| Crystal | Symmetry | Case | Functional | Remark | Result |
|---|---|---|---|---|---|
| Mo(110)/a-Al2O3/Mo(110) MIM structure with 6.2 added oxygen atoms per nm² | - | Al atom (bonded to 4 O at 1.77 to 1.88 Å; 2.6 Å from the defect's centre; 2.5 Å into the amorphous Al2O3 from the electrode's outer plane) at H on O's site (1.0 Å outside the electrode's outer plane) in a stack | PBEsol ΔSCF on r²SCAN geometries | atoms' shifts narrowly missed their lab check; one small model of the interface; the stack has a lower, rebuilt form; the shift's zero is unsure by a few tenths of an eV; the frozen core made Al's shifts 12% off in test molecules | Al 2p BE shift (reference: mean peak position in defect-free amorphous Al2O3, 3–5.5 Å from the metal) -0.89 eV; Al 2p initial-state BE shift relative to the average for atoms between 3 and 5.5 Å from the metal in pristine amorphous Al2O3 -0.12 eV; final-state contribution to the Al 2p core-level shift relative to the average line 3 to 5.5 Å from the metal in defect-free amorphous Al2O3 -0.77 eV |
| Al2O3 on As-terminated In0.5Ga0.5As(001) | - | Al atom (bonded to 1 F at 1.74 Å, 4 O at 1.91 to 2.19 Å and 1 As at 2.66 Å; bonded to the added F; 1.2 Å into the amorphous Al2O3 from the interface) at an As dangling bond (backed by one Al, one Ga and one In) with added F (charge -1; spin moment 1 μB; 0.3 Å into the In0.5Ga0.5As from the interface) in a stack | PBEsol ΔSCF on HSE06 geometries | atoms' shifts narrowly missed their lab check; one small model of the interface; the alloy is an ordered stand-in; the mean of any spin-split line; the passivant doesn't stay bonded at the defect; the defect has rebonded away from its first site; the frozen core made Al's shifts 12% off in test molecules | Al 2p core-level shift (CLS) referenced to the same atom in the defect-free cell -0.65 eV |
| all-amorphous Al2O3-on-SiO2 stack | - | Al atom (bonded to 1 H at 1.56 Å and 3 O at 1.72 to 1.83 Å; bonded to the added H; 0.5 Å into the amorphous SiO2 from the interface) at interstitial H (charge -1; 1.4 Å into the amorphous SiO2 from the interface) in a stack | HSE06 ΔSCF | atoms' shifts narrowly missed their lab check; one small model of the interface; the frozen core made Al's shifts 12% off in test molecules; not converged with the cell's size | Al 2p core-level shift (CLS) referenced to the same atom in the defect-free cell -1.63 eV |
| zinc-blende ZnS | F-43m | Al_Zn-v_Zn associate, charge -1, atom: Al with 4 S at 2.21 to 2.30 Å, part of the defect | r²SCAN ΔSCF | such values missed their lab check, which had only other elements | Al 2p core-level binding energy shift relative to substitutional Al on the Zn site in charge state +1 -0.92 eV; Al 2p initial-state CLS vs. Al_Zn (q = +1) -0.94 eV; final-state screening term in ΔEB(Al 2p) relative to Al_Zn(q = +1) 0.02 eV |
| amorphous Al2O3 on β-Ga2O3(-201) | - | Al atom (bonded to 3 O at 1.79 to 1.93 Å; 1.7 Å from the defect's centre; 2.5 Å into the amorphous Al2O3 from the interface) at an O vacancy (charge 0; 1.9 Å into the amorphous Al2O3 from the interface) in a stack | r²SCAN ΔSCF on HSE06 geometries | atoms' shifts narrowly missed their lab check; one small model of the interface; the glass has partly ordered; the frozen core made Al's shifts 12% off in test molecules | Al 2p core-level shift (CLS) referenced to the same atom in the defect-free cell -0.86 eV |
| 4H-SiC | - | Al_Si-F_i associate, 4H polytype, charge 0, on the Si site with 4 C at 1.88 to 1.89 Å, atom: Al with 1 F at 1.72 Å, 3 C at 1.92 to 1.95 Å and 3 Si at 2.62 to 2.64 Å, part of the defect | PBEsol ΔSCF on r²SCAN geometries | such values missed their lab check, which had only other elements | Al 2p core-level binding energy shift relative to substitutional Al on the Si site in charge state -1 1.16 eV |
| all-amorphous ZrO2-on-Al2O3 stack | - | Al atom (bonded to 3 O at 1.86 to 1.90 Å and 1 Zr at 3.03 Å; 1.7 Å from the defect's centre; 1.7 Å into the amorphous Al2O3 from the interface) at an O vacancy (charge -1; spin moment 1 μB; 0.1 Å into the amorphous Al2O3 from the interface) in a stack | r²SCAN ΔSCF on HSE06 geometries | atoms' shifts narrowly missed their lab check; one small model of the interface; the mean of any spin-split line; the frozen core made Al's shifts 12% off in test molecules | Al 2p XPS peak shift toward higher binding energy from the average position inside the amorphous Al2O3 before the defect is introduced -1.52 eV |
| Al2O3 on (0001) GaN | - | Al atom (bonded to 5 O at 1.81 to 1.98 Å; 2.3 Å from the defect's centre; 2.2 Å into the amorphous Al2O3 from the interface at the Ga face (0001) of GaN) at an O vacancy (charge +2; 1.1 Å into the amorphous Al2O3 from the interface at the Ga face (0001) of GaN) in a stack | r²SCAN ΔSCF on HSE06 geometries | atoms' shifts narrowly missed their lab check; one small model of the interface; the glass has partly ordered; includes a wider rearrangement of the stack; the frozen core made Al's shifts 12% off in test molecules | Al 2p XPS peak shift toward higher binding energy from the average position inside the amorphous Al2O3 before the defect is introduced 0.68 eV |